Computed values

We ran PBE+D3(BJ) on ordered SnS0.5Se1.5 in P-3m1, No. 164 (-1% (0001) biaxial strain) and found that its electron effective mass is 0.29 mₑ. When fluorite CdF2 in Fm-3m (at 4 GPa) is calculated with GGA-PBEsol, the electron effective mass is 0.37 mₑ. Experimentally, CdF2 (Fm-3m) at ambient pressure has an electron mass of 0.4 m_e. We ran mBJ on 15R-ZnS in R3m (+4.5% shear strain between [11-20] and [1-100]) and found that its electron effective mass is 0.27 mₑ. Measurements on unstrained ZnS (hexagonal (C6v)) find an electron mass of 0.28 m_e (single crystal). We ran r²SCAN on Ge3Si3N8 in P-6 and found that its electron effective mass is 0.36 mₑ.